Calculated properties

[hybrid DFT (HSE06)] InSb (P63/mmc, #194), at 1 GPa (remark: doubtful: it includes the strain energy of another functional's geometry): enthalpy difference with respect to the B1 phase = 27.63 meV/atom
[N12] GeSe (P63/mmc), at 2 GPa (remark: doubtful: it includes the strain energy of another functional's geometry): enthalpy difference with respect to the B1 phase = 67.43 meV/atom